Calculations on Si on In's site next to Ti on In's site in bixbyite In2O3 (Ia-3) (charge +2, C1 symmetry, local vibrational mode: the 5th highest of 5 found about its light atoms) with r2SCAN (remark: its lab check passed, but had no case like this) yield a harmonic wavenumber of 686 cm-1, a harmonic wavenumber (³⁰Si in place of ²⁸Si at the defect's Si) of 684 cm-1 and a harmonic wavenumber (¹⁸O in place of ¹⁶O at a nearby O) of 672 cm-1.